* the reaction RuO(hfac)* → Ru(hfac)* + O* on Ru(0001), hfac: hexafluoroacetylacetonate: r2SCAN+rVV10//rev-vdW-DF2 (remark: the same calculation in rev-vdW-DF2 missed its lab check) activation barrier from the adsorbed reactant 0.41 eV
* Ir [Fm-3m], freestanding (100) thin film (t = 0.77 nm), thickness: 4 atomic layers, top-side adsorbate: ordered Cl at 6.7 atoms/nm², temperature: 300 K, transport direction: [011]: PBEsol on rescaled r2SCAN geometries (remark: not checked against measurements) ballistic conductance per width 14.2 G₀/nm, ballistic conductance per cross-sectional area 1.44 ×10¹⁵ S/m², ratio to the bulk's ballistic conductance per area 0.704, ratio to the bulk's conductivity (at the same constant relaxation time) 0.405, ratio to the clean film's ballistic conductance (along the same crystal direction) 0.641
* a single Mo adatom on Mo(110) with Sn in a quarter of its top layer: RPBE (remark: the same calculation in r2SCAN+rVV10 missed its lab check on metal adatoms; the added element's arrangement is assumed) adsorption energy from the free atom (negative if bound) -3.978 eV
* ZrO2 [P42/nmc], As on O's site: r2SCAN with HSE06 band edges (remark: an unsure finite-size correction; the host's gap may be too narrow; this method missed its lab check) transition level above valence band (+7/+5) 3.08 eV, transition level below conduction band (+7/+5) 2.63 eV, transition level above valence band (+5/+1) 3.29 eV, transition level below conduction band (+5/+1) 2.42 eV
* otherwise H-saturated 4H-SiC(0001), reaction SiCl2(g) → SiCl2* (addition to dangling bonds; one Si atom bonds to the bare site) at a bare Si atom, next to an H-covered Si atom, in-plane cell area 0.98 nm²: ωB97M-V//r2SCAN+rVV10 (remark: not checked against measurements) reaction energy (from the separated reactants to the product) -1.48 eV
* hydroxylated monoclinic HfO2(-111), with 2.3 terminal OH and 2.3 bridging OH per nm², N atom (bonded to H and 2 Si, and to Hf of the surface; donating an H bond to O) of intact adsorbed SiMe3(NHSiMe3), coverage 0.76 per nm²: r2SCAN on r2SCAN+rVV10 geometries Bader charge of N (ground state) -1.97 e, Bader charge of N (with the core hole, counting its charge) -1.58 e, adsorbate's gain of Bader electrons with the core hole (which overstates the charge transfer) 0.18
* the gas-phase ion-pair formation e⁻ + MgH(NEtMe) → MgH⁻ + NEtMe⁺ (rearranged) + e⁻: PBE0-D3(BJ)//ωB97X-D3(BJ) (remark: not checked against measurements) thermochemical threshold energy at 0 K 7.26 eV
* amorphous SiO2 with 4.1 OH per nm², dimethylbis(methylcyclopentadienyl)hafnium adsorbed on a full inhibitor layer of bis(dimethylamino)dimethylsilane (bound by SiMe2(NMe2)2 + H* → SiC4H12N* + C2H7N; 2.1 per nm²), 1.45 nm² cell: r2SCAN+rVV10 (remark: not checked against measurements; one patch of a glass that a learned potential made; the slab has a lower form) molecular adsorption energy (negative if bound) -0.88 eV
* an extra Ru atom in hydrogenated amorphous silicon carbide (SiC:H) with 42% H, charge 0, mean over cells: PBEsol on r2SCAN geometries (remark: not checked against measurements; the glass is a bond-switching model) barrier to migrate 10 Å from its lowest site 3.84 eV
* Ge, single vacancy, spin state with total moment 2 μB for defect charge -2 and 1 μB for defect charge -3: DD-r2SCAN (remark: the spin is unsure; such values missed their lab check) vertical emission energy if radiative (electron capture at charge -2) 0.06 eV, vertical photoionization energy (electron release from charge -3) 0.17 eV, vertical emission energy if radiative (hole capture at charge -3) 0.53 eV, vertical photoionization energy (hole release from charge -2) 0.64 eV
* gaseous GeClI3, name: chlorotriiodogermane: B2GP-PLYP-D3(BJ)//ωB97X-D3(BJ) (remark: not checked against measurements; probably a little low, as the bonds to iodine come out too short) vertical electron affinity 1.54 eV, anion vertical detachment energy 2.99 eV
* gas-phase dissociative electron attachment e⁻ + SiH(NMe2)3 → Si(NMe2)3⁻ + H: ωB97M-V//ωB97X-D3(BJ) (remark: not checked against measurements) thermochemical threshold energy at 0 K 2.93 eV
* ZnInGaO₄ [R3m], La replacing Zn, using elemental reference phases for the atomic chemical potentials: rev-vdW-DF2 with HSE06 band edges (remark: not checked against measurements) formation energy with Fermi level in mid gap -4.21 eV, most stable charge with Fermi level in mid gap 1 e
* clean copper (111) surface, tetrakis(dimethylamido)hafnium adsorbed on a full inhibitor layer of thiophene (bound by thiophene → C4H3S* + ½ H2; 4.7 per nm²), less one molecule per cell,, slab cell with a surface area of 1.48 nm²: transition-state theory on rev-vdW-DF2//r2SCAN+rVV10 (remark: not checked against measurements; with estimated vibrations) log10 of the rate constant of molecular desorption in s⁻¹ (150 °C) 12.2
* the reaction SiBr2(CH3)2* → SiBr(CH3)2* + Br* on W(110): rev-vdW-DF2 (remark: this method missed its lab check; the barrier may be too low, as DFT didn't follow the whole path) activation barrier from the adsorbed reactant 0.27 eV, energy of the transition state relative to the gas-phase reactant -0.63 eV
* Ta₂N [P-31m], Sn impurity, chemical-potential range limited by precipitation of the pure elements or by vacancies forming spontaneously, without other compounds as competing phases: PBEsol on r2SCAN geometries (remark: not checked against measurements) equilibrium activation energy of diffusion as an interstitial, from its most stable site (Ta-rich) 6.81 eV, equilibrium activation energy of diffusion as an interstitial, from its most stable site (N-rich) 8.40 eV
* SiF₂/Si(100)-(2×1)-H (one H bonded to each dimer atom), coverage 0.85 per nm², reacted: its Si on 2 Si, inserted into a surface bond, and in the surface 1 Si-Si bond opened: ωB97M-V//r2SCAN+rVV10 (remark: not checked against measurements; other products may be lower) reactive adsorption energy from the gas (negative if exothermic) -1.59 eV
* amorphous Si₃N₄ with 4.3 NH₂ and 4.3 NH per 100 Å² of surface, reaction N-H* + Hf(OtBu)4 → N-Hf(OtBu)3* + tBuOH (Hf(OtBu)4 = tetrakis(tert-butoxo)hafnium) at a full inhibitor layer of butanal (bound by butanal → C4H8O*; 0.9 per nm²), slab cell with a surface area of 1.16 nm²: r2SCAN+rVV10 (remark: an unconfirmed saddle; one patch of a glass that a learned potential made; the slab has a lower form) Bader charge of the reacting N atom at the transition state -1.74 e, Bader charge of the reacting H atom at the transition state 0.54 e, Bader charge of the reacting Hf atom at the transition state 2.68 e, Bader charge of the reacting O atom at the transition state -1.22 e
* HF + Si(NH₂)₂(SiH₃)(NHSiH₃) reaction yielding SiH₃(NH₂) + SiF(NH₂)₂(SiH₃) in water, undissociated solutes at 1 mol L⁻¹ in pure water, no explicit solvent molecules: r2SCAN-D4/SMD//B3LYP-D4 (remark: checked against only a few measurements; the continuum hydrates HF too weakly) Gibbs energy of reaction at 25 °C -87.1 kJ/mol
* (-111) surface of β-ZrF₄, reaction Zr* + F* + Zn(C2H5)2(g) → Zr(C2H5)* + ZnF(C2H5)(g) at a top Zr atom (originally bonded to 6 F), A = 1.80 nm² per surface cell: r2SCAN+rVV10 (remark: not checked against measurements) reaction energy of the ligand's uptake 1.04 eV
* AlN, Si replacing N, spin-1/2 center with charge 0 and roughly C1 symmetry: r2SCAN on HSE06 geometries net spin on all the Al atoms 0.25 electrons, net spin on all the N atoms 0.28 electrons, net spin on all the Si atoms 0.46 electrons
* LuNiC₂ [Amm2], r2SCAN-optimized geometry with lattice parameters a < b < c: HSE06 (remark: the lattice has imaginary phonons at 295 K in one or more functionals) ballistic conductance per area (across the (001) plane) 0.123 ×10¹⁵ S/m², ballistic conductance per area (across the (100) plane) 0.586 ×10¹⁵ S/m², ballistic conductance per area (across the (010) plane) 0.265 ×10¹⁵ S/m², ballistic conductance per area (across the (110) plane) 0.469 ×10¹⁵ S/m², ballistic conductance per area (across the (101) plane) 0.509 ×10¹⁵ S/m², ballistic conductance per area (across the (011) plane) 0.223 ×10¹⁵ S/m²
* the gas-phase reaction CH3CHNH → CH3CN + H2: rev-vdW-DF2//PBE0-D3(BJ) (remark: the same calculation in ωB97M-V missed its lab check on main-group barriers) activation enthalpy at 298 K (one step) 352.6 kJ/mol
* isolated Si⁰–Ag⁰ atom pair, zero of energy at infinitely separated atoms, lowest electronic state obtained: scalar-relativistic LDA (remark: not checked against measurements) interaction energy (0.5 Å apart) 1220.0 eV, interaction energy (0.6 Å apart) 697.7 eV, interaction energy (0.7 Å apart) 425.8 eV, interaction energy (0.8 Å apart) 268.0 eV, interaction energy (0.9 Å apart) 163.8 eV, interaction energy (1 Å apart) 99.43 eV
* the aqueous oxidation of the Si-Si bond of Si(OSiH3)(SiH3)(OH)-SiH3 (a cluster model of silicon with oxygen) by H2O2, 3 further explicit waters, etchant at 1 mol/L, multistep oxidation: ωB97M-V/SMD//B3LYP-D4 (remark: this method missed its lab check) Gibbs energy of the reactant complex relative to the separated reactants (25 °C) 24.9 kJ/mol, Gibbs energy of the first transition state relative to the separated reactants (Si-O forms and 3 H transfers, 25 °C) 75.8 kJ/mol, Gibbs energy of the intermediate relative to the separated reactants (adduct, 25 °C) 66.6 kJ/mol, Gibbs energy of the second transition state relative to the separated reactants (Si-O forms, Si-Si breaks, O-O breaks and 3 H transfers, 25 °C) 96.1 kJ/mol, Gibbs energy of the product complex relative to the separated reactants (25 °C) -527.6 kJ/mol
* gas-phase dissociation InMe(dmae)⁺ → In(dmae) + CH3⁺, dmae: 2-dimethylaminoethoxo: ωB97M-V//ωB97X-D3(BJ) (remark: not checked against measurements) dissociation energy at 0 K 5.08 eV
* gaseous HfCp2F, name: bis(cyclopentadienyl)fluorohafnium: r2SCAN-D4//ωB97X-D3(BJ) (remark: not checked against measurements) vertical ionization energy 5.97 eV, adiabatic ionization energy 5.92 eV, adiabatic electron affinity 0.17 eV, anion vertical detachment energy 0.25 eV
* ZnO [P6₃mc], (0001) I2 intrinsic stacking fault, biaxially compressed by 2% in the plane: LDA on r2SCAN geometries (remark: not checked against measurements) fault energy 36.6 mJ/m²
* gaseous CH3N(CH3)CH2CH2NCH2, 10 Pa in 100 Pa of N2: unimolecular rate theory on ωB97M(2)//PBE0-D3(BJ) (remark: the same calculation in ωB97M-V missed its lab check on main-group rates; faster routes may be missing) log10 of an upper bound on the total one-step unimolecular decomposition rate in s⁻¹ (100 °C) -19.5, log10 of an upper bound on the total one-step unimolecular decomposition rate in s⁻¹ (200 °C) -12.2, log10 of an upper bound on the total one-step unimolecular decomposition rate in s⁻¹ (300 °C) -6.7, log10 of an upper bound on the total one-step unimolecular decomposition rate in s⁻¹ (400 °C) -2.7, temperature at which an upper bound on the total one-step unimolecular decomposition rate reaches 0.01 s⁻¹ 420 °C
* product complex of the gas-phase ligand exchange Ir(acac)(CO)2 + BH3 → IrH(CO)2 + BH2OC(CH3)(CHC(CH3)(O)), singlet; acac: acetylacetonate: ωB97X-D3(BJ) B-O distance (bond that the reaction forms) 1.49 Å, B-O Mayer bond order (bond that the reaction forms) 1.77
* formation of the loosely bound complex CHF₂CF₂CHF⁻ and a free H atom by DEA to CHF₂CF₂CH₂F in the gas phase, parent molecule: 1,1,2,2,3-pentafluoropropane: CCSD(T)//ωB97X-D3(BJ) (remark: not checked against measurements) thermochemical threshold energy at 0 K 1.73 eV
* dissociation step Al(N(CH₃)₂)2Cl(ad) → Al(N(CH₃)₂)2(ad) + Cl(ad) on the Al-terminated γ-TiAl(110) slab: harmonic transition-state theory on rev-vdW-DF2 (remark: this method missed its lab check on barriers) log10 of the forward rate constant in s⁻¹ (200 °C) 8.8, log10 of the forward rate constant in s⁻¹ (300 °C) 9.5, log10 of the forward rate constant in s⁻¹ (400 °C) 10.1, log10 of the backward rate constant in s⁻¹ (300 °C, per site at unit coverages) 11.4, log10 of the reaction probability per collision from the gas (300 °C) 0.0